| crystal | symmetry | functional | result |
|---|---|---|---|
| Ba5Sb2O10 | Cmc21 | r2SCAN meta-GGA | mean Bader atomic volume of barium 24.2 Å3; mean Bader atomic volume of antimony 9.1 Å3; mean Bader atomic volume of oxygen 15.3 Å3 |
| orthorhombic Hf4AuZn3 | Pmm2 | r2SCAN meta-GGA | mean Bader atomic volume of hafnium 16.8 Å3; mean Bader atomic volume of gold 24.7 Å3; mean Bader atomic volume of zinc 18.6 Å3 |
| orthorhombic FeIr2 | Cmcm | r2SCAN meta-GGA | mean Bader atomic volume of iron 9.5 Å3; mean Bader atomic volume of iridium 15.6 Å3 |
| LaPd2PtGe | I4mm | r2SCAN meta-GGA | mean Bader atomic volume of lanthanum 20.6 Å3; mean Bader atomic volume of palladium 18.9 Å3; mean Bader atomic volume of platinum 22.7 Å3; mean Bader atomic volume of germanium 15.6 Å3 |
| SrCoCuGe2 | I-4m2 | r2SCAN meta-GGA | mean Bader atomic volume of strontium 17.8 Å3; mean Bader atomic volume of cobalt 15.2 Å3; mean Bader atomic volume of copper 15.1 Å3; mean Bader atomic volume of germanium 21.5 Å3 |
| Ca3Ir4Si4 | I-43m | r2SCAN meta-GGA | mean Bader atomic volume of calcium 13.6 Å3; mean Bader atomic volume of iridium 27.1 Å3; mean Bader atomic volume of silicon 13.8 Å3 |
| hexagonal Rb2Ni3S4 | P63/mmc | r2SCAN meta-GGA | mean Bader atomic volume of rubidium 29.0 Å3; mean Bader atomic volume of nickel 13.7 Å3; mean Bader atomic volume of sulfur 27.4 Å3 |
| tetragonal LuRu2Si2 | I4/mmm | r2SCAN meta-GGA | mean Bader atomic volume of lutetium 14.3 Å3; mean Bader atomic volume of ruthenium 19.5 Å3; mean Bader atomic volume of silicon 13.6 Å3 |
| tetragonal Ca2Rh5Ga2Sn | P4/mbm | r2SCAN meta-GGA | mean Bader atomic volume of calcium 12.6 Å3; mean Bader atomic volume of rhodium 20.6 Å3; mean Bader atomic volume of gallium 12.5 Å3; mean Bader atomic volume of tin 17.2 Å3 |
| monoclinic Y6Si2SeS3 | C2/m | r2SCAN meta-GGA | mean Bader atomic volume of yttrium 15.7 Å3; mean Bader atomic volume of silicon 32.9 Å3; mean Bader atomic volume of selenium 31.1 Å3; mean Bader atomic volume of sulfur 28.7 Å3 |
| orthorhombic K2SrNiF6 | Pmmn | r2SCAN+U | mean Bader atomic volume of potassium 20.5 Å3; mean Bader atomic volume of strontium 16.8 Å3; mean Bader atomic volume of nickel 8.7 Å3; mean Bader atomic volume of fluorine 16.2 Å3 |
| rhombohedral Al8BC5 | R-3m | r2SCAN meta-GGA | mean Bader atomic volume of aluminum 4.6 Å3; mean Bader atomic volume of boron 23.4 Å3; mean Bader atomic volume of carbon 21.0 Å3 |